{"formula": "initially clean Cu(111) surface with O at a coverage of 13.7 × 10¹⁴ cm⁻²", "case": "recoil ejection of Cu from the surface, single MD trajectory, 7.974 eV outward normal recoil of Cu (4 Cu-Cu, 2 Cu-O surface bonds, depth 0.93 Å below the top atom), cell area 0.66 nm², 0 K", "xc": "r²SCAN molecular dynamics", "normal component of the Cu kinetic energy after 10.49 fs [eV]": 7.02, "normal component of the Cu kinetic energy after 22.53 fs [eV]": 5.91, "normal component of the Cu kinetic energy after 35.57 fs [eV]": 5.07, "normal component of the Cu kinetic energy after 47.34 fs [eV]": 4.39, "normal component of the Cu kinetic energy after 62.7 fs [eV]": 3.55, "normal component of the Cu kinetic energy after 79.8 fs [eV]": 2.62}